Mg2InN in R-3m; SCAN+rVV10; volume: 16.6 Å³/atom
BaHfAs2O8 in C2/m; mBJ (remark: doubtful); harmonic mean of the directional hole effective masses: 6.223 mₑ
SbTlF6 in R-3; PBEsol; volume: 23.7 Å³/atom
GaAl2PAs2 in P3m1, at 2 GPa; DD-r2SCANH; theoretical lowest direct band-gap energy E_dir: 2.566 eV
CdHgZn2Se4 in P-42m; HSE06; ρ: 6.056 g/cm^3; mean distance to the closest neighbouring atom: 2.529 Å; a: 5.901 Å; lattice constant c: 5.981 Å; average distance from the Se site to its 4 nearest neighbors: 2.569 Å
MoGeO2 in R-3m; PBEsol; minimum optical phonon frequency ω_min at the Γ point (imaginary modes negative): 75.72 1/cm
TiAu5 in Cmmm, at 5 GPa; HSEsol; volume: 16.3 Å³/atom
Si3GeS4Se4 in Imm2; HSE06+D3(BJ); theoretical energy gap: 2.34 eV
Ga5As2Sb3 in Imm2; HSE06; theoretical lowest direct band-gap energy E_dir: 0.668 eV
Cs2ZrCl6 in P-3m1; PBEsol; bulk elastic modulus: 13 GPa
CsTlTeSe4 in Cm; PBEsol (remark: without LO-TO splitting); maximum zone-center phonon frequency (no LO-TO splitting): 238 1/cm
Ni7Ag in Fm-3m, on the lattice of Pd7Ag; HSE06; theoretical energy gap: 0.00 eV